DFT results

Formula & Symmetry & System & Functional & N(E) within ~0.4 eV of E$_F$ [states/eV per atom] & Spin polarisation in the vicinity of the Fermi level [%] & Maximum spin magnetic moment on a single atom [μ_B] & ΔE vs. the undeformed cell [meV atom⁻¹] & Shear component of the stress tensor [GPa] \\
\hline
Al$_8$Cu$_3$Co$_3$Rh$_2$ & No. 25 & [100]–[010] shear strain: +1.12% & DFT (PBEsol) & 0.351 & 3.59 & 0.385 & 0.576 & 1.343 \\